Computed values

C3H4LiN7O (P-1, #2), temperature: 300 K by r2SCAN+rVV10 → lattice contribution to the thermal conductivity parallel to a 4.0 W/m·K
PtAs2(100) on tetragonal GeO2(110) by r2SCAN+rVV10 with HSE06 band edges → valence band offset E_v(PtAs2) − E_v(GeO2) 2.44 eV, conduction band offset E_c(PtAs2) − E_c(GeO2) -0.67 eV
Ca5Au2Ga (I4/mcm, #140) by DFT-r2SCAN → electric field gradient V_zz at Au -15.5 ×10²¹ V/m², Au-site field-gradient asymmetry parameter 0.06, unsigned quadrupole coupling constant (QCC) of Au 205 MHz, highest zero-field quadrupole resonance frequency of the Au nuclei 103 MHz
Cr2Ni9Cu (P4/mmm) by r2SCAN + spin-orbit coupling → magnetic anisotropy energy density 0.25 MJ/m³, E_MCA 0.068 meV per magnetic atom, μ₀H_a 2.1 T, magnetic hardness parameter 1.85, theoretical (BH)_max 18 kJ/m³
Pt5Au (P4/mmm, #123) by DFT-r2SCAN → universal anisotropy 0.60
Ag2AuZn6 (C2/c, #15), Au-197 Mossbauer data by DFT-r2SCAN → quadrupole splitting ΔE_Q of Au -1.17 mm/s, electric field gradient V_zz at Au -10.7 ×10²¹ V/m², Au-site field-gradient asymmetry parameter 0.46
FePd6Au (P4/mmm, #123) by r2SCAN + spin-orbit coupling → magnetic anisotropy energy density -0.37 MJ/m³, E_MCA -0.27 meV per magnetic atom
Ho3Ir (Pnma, #62), Ir-193 Mossbauer data by DFT-r2SCAN → quadrupole splitting ΔE_Q of Ir 3.07 mm/s, electric field gradient V_zz at Ir 19.8 ×10²¹ V/m², Ir-site field-gradient asymmetry parameter 0.19
indium(III) selenide (P-3m1, #164) by HSE06 + spin-orbit coupling → intrinsic Seebeck coefficient at 300 K -464 uV/K
Ti2MnAu (P4/mmm) by DFT-r2SCAN (remark: With all its spins parallel, the crystal lies 8.9 meV per spin above this order in r2SCAN, which is far less than in the model. So its spins don't follow the model, and none of these values can be relied on) → bandwidth of the spin-wave dispersion 358 meV, maximum magnon velocity v_max 29 km s⁻¹, min. magnon speed 15 km s⁻¹
Sr6TiO8 (Fm-3m, #225), conduction electrons by HSE06 + spin-orbit coupling → thermoelectric power (TEP) at 900 K with doping of 1e+18 per cubic centimetre -679 uV/K, thermoelectric power (TEP) at 900 K with doping of 1e+19 per cubic centimetre -483 uV/K, thermoelectric power (TEP) at 900 K with doping of 1e+20 per cubic centimetre -301 uV/K, thermoelectric power (TEP) at 900 K with doping of 1e+21 per cubic centimetre -166 uV/K
La2RhPt3Sb4 (P-4m2, #115) by DFT-r2SCAN → La-site field-gradient asymmetry parameter 0.40
AgFeO4 (P-1, #2) by r2SCAN+U → ΔE_f -0.6 eV atom⁻¹